harmonic transition-state theory on RPBE//rev-vdW-DF2 predicts that the reaction CCHCHC* → 2 CHC* on Ir(100) has a log10 k_f(200 °C) in s⁻¹ of -0.6, a log10 k_f(300 °C) in s⁻¹ of 1.8, a log10 k_f(400 °C) in s⁻¹ of 3.5 and a log10 k_b (s⁻¹ per site, unit coverages) at 300 °C of -1.6.
harmonic transition-state theory on optB88-vdW//rev-vdW-DF2 gives the formation of C* and OH* from CH* and O* on the Rh(100) facet (remark: the same calculation in rev-vdW-DF2 missed its lab check on barriers) a common logarithm of the rate constant of the forward reaction in s⁻¹ per site, at 200 °C and unit coverages of -5.0, a common logarithm of the rate constant of the forward reaction in s⁻¹ per site, at 300 °C and unit coverages of -2.0, a common logarithm of the rate constant of the forward reaction in s⁻¹ per site, at 400 °C and unit coverages of 0.2 and a log10 k_b (s⁻¹ per site, unit coverages) at 300 °C of -3.3.
harmonic transition-state theory on rev-vdW-DF2 gives the reaction Ru(dmpd)2* → Ru(dmpd)* + dmpd* on Ru(0001) precovered with 7.5 NH per nm² (1.59 nm² cell, dmpd: 2,4-dimethylpentadienyl) (remark: this method missed its lab check on clean surfaces' barriers; the layer has a lower arrangement that the search missed; the saddle has no imaginary mode on a rigid slab; the saddle is mainly another motion than the bond's breaking; may be too fast, as any rise to the separated fragments isn't counted) a log10 k_f(200 °C) in s⁻¹ of -5.6, a log10 k_f(300 °C) in s⁻¹ of -2.5, a log10 k_f(400 °C) in s⁻¹ of -0.4 and a log₁₀ of the reaction probability per gas-surface collision at 300 °C, without blocking by the layer of -17.8.
harmonic transition-state theory on optB88-vdW//rev-vdW-DF2 gives CH3OH(ads) → CH3O(ads) + H(ads) on Mo(110) at a CO precoverage of 12.5 nm⁻² (1.12 nm² cell) (remark: the same calculation in rev-vdW-DF2 missed its lab check on clean surfaces' barriers) a log10 k_f(200 °C) in s⁻¹ of 7.5, a log10 k_f(300 °C) in s⁻¹ of 8.4, a log10 k_f(400 °C) in s⁻¹ of 9.0 and a log10 k_b (s⁻¹ per site, unit coverages) at 300 °C of 1.3.